When aqueous-phase scission of the silicon–germanium bond in Si(GeH₃)(OH)₂-GeH₃ (a molecular model for SiGe) by the F⁻ ion (2 further explicit waters, etchant at 1 mol/L, associative path) is calculated with PBE0-D3(BJ)/SMD//B3LYP-D4 (remark: this method missed its lab check; ωB97M-V's barriers for Ge and SiGe are far above those from measured etch rates), the Gibbs free energy barrier at 25 °C (largest rise from the reactants or any preceding minimum) is 29.8 kJ/mol and the common logarithm of the transition-state theory (TST) rate per bond per second in 1 molar etchant at 25 °C is 7.6.
When the aqueous reaction of HF₂⁻ and NH₄⁺ with Si(NH₂)₂(OH)-NH₂ (a model cluster for Si3N4) that breaks the Si–N bond (3 further explicit waters, etchant at 1 mol/L, its parts already together, associative path) is calculated with PBE0-D3(BJ)/SMD//B3LYP-D4 (remark: this method missed its lab check; ωB97M-V's Si-N barriers are far below those from measured etch rates), the ΔG‡ at 25 °C (maximum rise in G from the reactants or any prior on- or off-path minimum) is 27.1 kJ/mol and the log10 k (Eyring, per bond, k in s⁻¹, 25 °C, 1 M preassociated etchant) is 8.0.
We ran r²SCAN-D4/SMD//B3LYP-D4 on the cleavage of the Ga–O bond of [Ga(OH)₃-OSi(OH)₃]⁻ (a cluster model for gallium silicate) by OH⁻ in water (3 further explicit waters, etchant at 1 mol/L, hydrolysis) (remark: this method missed its lab check; continuum solvation is poor at so high a charge; the metal has fewer neighbors than in many solids, so may react far more easily than its film; the metal may hold too few waters; ωB97M-V's barriers on metals are below measured ones; forms with a further bridge, which can be much lower, were left out) and found that its Gibbs free energy barrier at 25 °C (largest rise from the reactants or any preceding minimum) is 31.5 kJ/mol and its common logarithm of the transition-state theory (TST) rate per bond per second in 1 molar etchant at 25 °C is 7.3.
We ran PBE0-D3(BJ)/SMD//B3LYP-D4 on the aqueous cleavage of the Si-O bond of SiF3-OSi(OH)3 (a cluster model of SiO2) by water (2 further explicit waters, in pure water, associative path) (remark: this method missed its lab check) and found that its Gibbs free energy barrier at 25 °C (largest rise from the reactants or any preceding minimum) is 34.6 kJ/mol and its log10 of the reaction rate per bond in 1/s from the Eyring equation for pure water at 25 °C is 6.7.